Computed values

| crystal | symmetry | system | method | remark | E_surf [J/m²] |
|---|---|---|---|---|---|
| CsCl-type LaAg | Pm-3m | (110) surface, 15.9 Å film | MS0 | doubtful: it includes the strain energy of another functional's geometry | 0.77 |
| LaSc2Rh9 | C2/m, No. 12 | (100) face, film thickness 4.2 Å | PET-OMAD-S (machine-learned potential) | - | 1.82 |
| Cu2I3 | Cc, No. 9 | (010) face, film thickness 12.3 Å | SevenNet-0 (machine-learned potential) | - | 0.07 |
| CaScSb | I4/mmm | (100) surface, 4.5 Å film | vdW-DF-cx | doubtful: it includes the strain energy of another functional's geometry | 1.16 |
| ordered W0.5Mo0.5Pt2 | P4/mmm, No. 123 | (110) face, film thickness 5.8 Å | r2SCAN+SOC | doubtful: it includes the strain energy of another functional's geometry | 2.71 |
| K3BAs2 | C2/c, No. 15 | (110) face, film thickness 12.6 Å | PET-OMat-S+D3(BJ) (machine-learned potential) | - | 0.34 |
| orthorhombic calcium metagermanate perovskite | - | (100) face, film thickness 8.0 Å | vdW-DF3-opt2 | doubtful: it includes the strain energy of another functional's geometry | 1.34 |
| SmRhO3 | Pnma, No. 62 | (100) face, film thickness 8.6 Å | MACE-MPA-0 (machine-learned potential) | - | 1.29 |
| MgSc4PtCu2 | R-3m | (10-10) surface, 6.7 Å film | BEEF-vdW | doubtful: it includes the strain energy of another functional's geometry | 1.32 |
| K2TlPO4 | Imm2, No. 44 | (100) face, film thickness 11.3 Å | DFT (r2SCAN) | - | 0.40 |
| SrV3O8 | C2/m, No. 12 | (110) face, film thickness 4.7 Å | DFT (LDA) | doubtful: it includes the strain energy of another functional's geometry | 0.57 |
| BaSrBiAt | R3m, No. 160 | (11-20) face, film thickness 7.5 Å | hybrid DFT (HSE06) | - | 0.50 |
| Mg2InN | R-3m, No. 166 | (11-20) face, film thickness 6.4 Å | DFT-PBEsol | - | 1.18 |
| TiRu4Ge3 | I4/mmm, No. 139 | (100) face, film thickness 8.5 Å | hybrid DFT (HSE06) | doubtful: it includes the strain energy of another functional's geometry | 1.84 |
| ordered Mg0.2Zn0.8S0.8Se0.2 | Imm2, No. 44 | (100) face, film thickness 5.8 Å | r2SCAN+SOC | doubtful: it includes the strain energy of another functional's geometry | 0.57 |
| orthorhombic bismuth ferrite | - | (100) face, film thickness 5.5 Å | hybrid DFT (HSE06) | not the ground state | 0.51 |
| ZrGe2O6 | P-31m, No. 162 | (10-10) face, film thickness 12.7 Å | rigid-ion Morse (force field) | - | 2.28 |
| ordered In0.5Al0.5Te | R3m, No. 160 | (11-20) face, film thickness 8.1 Å | DFT (r2SCAN) | - | 0.03 |
| cotunnite PbCl2 | Pnma | (001) surface, 5.0 Å film | DFT (LDA) | doubtful: it includes the strain energy of another functional's geometry | 0.43 |
| stannite-type CuZn2InS4 | - | (100) face, film thickness 13.6 Å | hybrid DFT (HSE06) | doubtful: it includes the strain energy of another functional's geometry | 0.97 |
| ScPtAl | Pnma | (001) surface, 3.8 Å film | optPBE-vdW | doubtful: it includes the strain energy of another functional's geometry | 1.58 |
| ScAuAgGa | F-43m, No. 216 | (110) face, film thickness 6.9 Å | DFT (r2SCAN) | doubtful: the cells may differ in a second way, such as a distortion that only some of them made, so their differences needn't come from the stated change | 1.09 |
| V4Rh4Co | I4/mmm, No. 139 | (001) face, film thickness 3.6 Å | HISS | doubtful: it includes the strain energy of another functional's geometry | 2.68 |
| TiNbMoCo | Imm2 | (010) surface, 6.4 Å film | PET-OMat-S (machine-learned potential) | - | 2.11 |
| Heusler MnPd2In | - | (110) face, film thickness 8.9 Å | AM05 | doubtful: it includes the strain energy of another functional's geometry | 1.42 |
| V3C | Cmcm, No. 63 | (010) face, film thickness 12.6 Å | optB88-vdW | doubtful: it includes the strain energy of another functional's geometry | 3.14 |
| Ba2RhNi2 | R-3m, No. 166 | (10-10) face, film thickness 3.7 Å | optB86b-vdW | doubtful: it includes the strain energy of another functional's geometry | 0.77 |
| Fe7Ir | I4/mmm, No. 139 | (100) face, film thickness 4.0 Å | r2SCAN+rVV10 | doubtful: it includes the strain energy of another functional's geometry | 2.80 |
| Mg4PtSi2 | R-3m, No. 166 | (11-20) face, film thickness 11.0 Å | DFT (r2SCAN) | - | 0.98 |
| Ta3Mo | Immm, No. 71 | (010) face, film thickness 6.9 Å | PET-OMat-S (machine-learned potential) | - | 2.47 |
| PdNi3 | P4/mmm | (110) surface, 3.6 Å film | mBEEF | doubtful: it includes the strain energy of another functional's geometry | 1.83 |
| CaLaIrCu | Amm2, No. 38 | (010) face, film thickness 10.1 Å | PET-OMat-S (machine-learned potential) | - | 0.97 |